First-principles data

When adsorption system of NH on hydroxylated Al2O3(0001) (α phase), 15.3 bridging OH nm^-2 (undissociated, 0.73 molecules/nm²) is calculated with rev-vdW-DF2//r²SCAN+rVV10 (remark: not checked against measurements; at best metastable, as a reacted form is lower in r2SCAN+rVV10), the adsorption energy (negative if bound) is -0.86 eV.

When AsH3/Si(111):H, with each top-layer Si bonded to a single H (undissociated, 0.87 molecules/nm²) is calculated with rev-vdW-DF2//r²SCAN+rVV10 (remark: not checked against measurements), the adsorption energy (negative if bound) is -0.14 eV.

We ran r²SCAN+rVV10 on H2Se on fluorinated monoclinic HfO2(-111) with 18.3 F/nm² (undissociated, 0.76 molecules/nm²) (remark: not checked against measurements; the surface is metastable, as it has a lower form; a bond of the surface opens) and found that its adsorption energy (negative if bound) is -0.63 eV.

When H2 on C2H5-precovered Ru(0001) (5.9 C2H5/nm²) (A = 1.02 nm²) is calculated with r²SCAN+rVV10//rev-vdW-DF2 (remark: the same calculation in rev-vdW-DF2 missed its lab check on clean surfaces; a stray imaginary mode, so a lower structure may lie near; an adsorbed state may be short-lived), the adsorption energy (negative if bound) is -0.06 eV.

We ran RPBE-D3//r²SCAN+rVV10 on CF2 adsorbate on non-crystalline SiO2 with an areal density of 4.1 OH groups per nm² (undissociated, 0.69 molecules/nm²) (remark: the same calculation in r2SCAN+rVV10 missed its lab check; one small patch, and a learned potential made the glass; the surface is metastable, as it has a lower form; at best metastable, as a reacted form is lower in r2SCAN+rVV10) and found that its adsorption energy (negative if bound) is -0.43 eV.

We ran vdW-DF2 on ClF3 adsorbed on TiN(111) terminated by a complete O layer on the sites of the next N layer (undissociated, 1.08 molecules/nm²) (remark: not checked against measurements; an idealized termination; at best metastable, as a reacted form is lower in r2SCAN+rVV10) and found that its adsorption energy (negative if bound) is -0.43 eV.

When AlMe2Cl adsorbed on amorphous Si3N4 with 4.3 F and 4.3 NH per nm² (undissociated, 0.86 molecules/nm²) is calculated with ωB97M-V//r²SCAN+rVV10 (remark: not checked against measurements; one small patch, and a learned potential made the glass; counts from the monomer, though the vapour can be largely dimers; the surface is metastable, as it has a lower form), the adsorption energy (negative if bound) is -1.32 eV.

We ran r²SCAN+rVV10 on W(CO)6 adsorbate on the clean (110) surface of molybdenum (undissociated, 0.89 molecules/nm²) (remark: this method missed its lab check; partly dissociated, with a bond stretched by over 18%) and found that its adsorption energy (negative if bound) is -5.32 eV.

When NO on the bare p(2×2)-reconstructed Ge(100) surface with buckled dimers (undissociated, 0.78 molecules/nm²) is calculated with RPBE-D3//r²SCAN+rVV10 (remark: the same calculation in r2SCAN+rVV10 missed its lab check), the adsorption energy (negative if bound) is -0.71 eV.

When SiMe3Cl adsorbed on hydroxylated anatase TiO2(001), with 4.7 terminal OH per nm² (undissociated, 0.78 molecules/nm²) is calculated with rev-vdW-DF2//r²SCAN+rVV10 (remark: not checked against measurements; the real surface's reconstruction is left out), the adsorption energy (negative if bound) is -0.53 eV.

We ran rev-vdW-DF2 on CHF3 on Ir(111) precovered with 0.25 ML O in fcc sites, (2×2) cell (undissociated, 0.98 molecules/nm²) (remark: not checked against measurements) and found that its adsorption energy (negative if bound) is -0.23 eV.

When CpH adsorbed on bare RuAl(110) (undissociated, 1.00 molecules/nm²) is calculated with r²SCAN+rVV10 (remark: this method missed its lab check), the adsorption energy (negative if bound) is -2.25 eV.

When iPrOH adsorbed on 4H-SiC(0001), with one H on each top Si atom (undissociated, 1.02 molecules/nm²) is calculated with ωB97M-V//r²SCAN+rVV10 (remark: not checked against measurements), the adsorption energy (negative if bound) is -0.30 eV.

When BF3 adsorbed on bare C54-TiSi2(001) (coverage 0.64 per nm², intact) is calculated with optB88-vdW (remark: not checked against measurements; the thin slab distorts; the surface is metastable, as it has a lower form), the adsorption energy (negative if bound) is -1.11 eV.

When Co(acac)2 adsorbed on Si-terminated CoSi2(111) precovered with 16.1 Si per nm² (1.49 nm² cell, acac: acetylacetonate) is calculated with rev-vdW-DF2 (remark: this method missed its lab check on clean surfaces), the adsorption energy (negative if bound) is -1.97 eV and the change in adsorption energy from the clean surface (positive if weaker) is 0.01 eV.